## AgCuO<sub>2</sub> [P2<sub>1</sub>/c], (001)-oriented surface, 4.8 Å thick layer
PBEsol+D3 results
remark: doubtful: it includes the strain energy of another functional's geometry
γ<sub>surf</sub>: 1.3 J/m²

## Cu<sub>2</sub>SiSeTe<sub>2</sub> [Cmc2<sub>1</sub>], (010)-oriented surface, 7.0 Å thick layer
BEEF-vdW results
remark: doubtful: it includes the strain energy of another functional's geometry
γ<sub>surf</sub>: 0.2 J/m²

## Ru<sub>3</sub>GaAl<sub>2</sub> [Cmmm], (010)-oriented surface, 6.3 Å thick layer
HSE03 results
calculated bandgap energy: 0.0 eV

## Mg<sub>2</sub>Cd<sub>2</sub>ZnS<sub>5</sub> [Imm2], As<sub>S</sub> (site 5 of 5), 1 in every 15 substituted
DD-r2SCANH results
remark: doubtful
calculated maximum gap around the Fermi energy: 1.610 eV

## celestine (SrSO<sub>4</sub>), (001)-oriented surface, 10.3 Å thick layer
GGA-PBEsol results
γ<sub>surf</sub>: 0.4 J/m²

## Zr<sub>2</sub>NbVO<sub>8</sub>F<sub>2</sub> [Cm]
HSE results
density: 4.145 g/cm^3
nearest-neighbor distance averaged over all atoms: 1.842 Å
lattice parameter a: 9.169 Å
b: 6.825 Å
length of lattice vector c: 6.679 Å
angle between the a and c axes of the conventional cell: 109.3 deg

## VCr<sub>2</sub>Mn [F-43m], neutral Va<sub>Cr</sub> (next to 4 Cr and 4 V), 32-atom simulation cell
PBEsol+DMFT results
largest persistent d-electron local moment in the paramagnet: 0.502 μ_B
instantaneous d-shell moment (maximum over sites): 2.291 μ_B

## TlAsSe3 [P21]
PET-MAD-S 1.6 (machine-learned potential) results
lowest zone-center optical phonon frequency (negative if imaginary): 21.00 1/cm